CaNi6As4 (space group P-6m2), Cu substituting for Ni (11-fold site), 1 in 18 by DFT-r2SCAN → unit cell dimension a 6.829 angstrom, c-axis length 3.736 angstrom, mean distance between the dopant and its 11 nearest neighbours 2.647 angstrom, relative change in mean atomic volume 0.758 %
ordered Mg0.5Hg0.5Te (space group #15), selenium at the tellurium position, 1 in 16 by DFT-r2SCAN → unit cell dimension a 7.516 angstrom, b lattice parameter 4.997 angstrom, c-axis length 14.10 angstrom, mean distance between the dopant and its 3 nearest neighbours 2.582 angstrom, relative change in mean atomic volume -1.247 %
Zn2SrK2S4 (space group #12), oxygen at the sulfur position (3-fold site), 1 in 24 by DFT-HSE06 → unit cell dimension a 15.71 angstrom, b lattice parameter 4.029 angstrom, c-axis length 8.040 angstrom, mean distance between the dopant and its 3 nearest neighbours 2.036 angstrom, relative change in mean atomic volume -0.855 %
Sn4Ni15Sb (space group #123), bismuth at the tin position (site 1 of 2), 25% Bi by DFT-r2SCAN → unit cell dimension a 3.710 angstrom, c-axis length 18.52 angstrom, mean distance between the dopant and its 12 nearest neighbours 2.664 angstrom, relative change in mean atomic volume 1.650 %
Sn2AuPd8 (space group #71) by DFT-r2SCAN → unit cell dimension a 4.167 angstrom, b lattice parameter 7.259 angstrom, c-axis length 12.06 angstrom
LiK2As (space group #63) by DFT-r2SCAN → unit cell dimension a 10.06 angstrom, b lattice parameter 8.091 angstrom, c-axis length 5.966 angstrom
K2LaO6At (space group Fm-3m) by DFT-HSE06 → unit cell dimension a 8.649 angstrom, ρ 5.370 g/cm³, nearest-neighbor distance averaged over all atoms 2.228 angstrom, shortest interatomic contact 1.971 angstrom
cadmium diarsenide (CdAs2) (space group #98) by DFT-HSE06 → unit cell dimension a 8.059 angstrom, c-axis length 4.701 angstrom; vs experiment: a = 7.95, c = 4.67 Å (powder, X-ray diffraction)